wurtzite GaN [P63mc], Ni on Ga's site, charge -1, spin 1, about C1 symmetry, nucleus: N with 3 Ga at 1.90 to 1.92 Å and 1 Ni at 2.01 Å, 2.01 Å from the atom with the most spin, the higher in isotropic coupling's size of 2 such
functional: r2SCAN on HSE06 geometries
quadrupole coupling eQVzz/h of ¹⁴N: -0.71 MHz
net spin on the atom (in its Voronoi cell): 0.085 electrons

monoclinic ZrO2 [P21/c], interstitial N, charge 0, spin 1/2, about C1 symmetry, nucleus: N with 1 O at 1.38 Å and 3 Zr at 2.20 to 2.74 Å, part of the defect and with the most spin
functional: r2SCAN on HSE06 geometries
remark: this charge is never the stable one
quadrupole coupling eQVzz/h of ¹⁴N: -5.89 MHz
net spin on the atom (in its Voronoi cell): 0.681 electrons